{"compound": "the aqueous cleavage of the Sn-N bond of Sn(OH)3-NHSn(OH)3 (a cluster model of the oxidised surface of a nitride of Sn) by H3PO4", "system": "3 further explicit waters, etchant at 1 mol/L, a path on which the metal first binds the new group", "method": "ωB97M-V/SMD//B3LYP-D4", "remark": "this method missed its lab check; rough, as its top isn't a saddle; the metal has fewer neighbors than in many solids, so may react far more easily than its film; the metal may hold too few waters; ωB97M-V's barriers on metals are below measured ones; forms with a further bridge, which can be much lower, were left out", "ΔΔG‡_solv (continuum model, 25 °C) [kJ mol⁻¹]": 32.7, "thermal enthalpy part of the Gibbs energy barrier at 25 °C [kJ mol⁻¹]": -1.1, "entropic component of the activation free energy (−TΔS, 25 °C) [kJ mol⁻¹]": 1.3}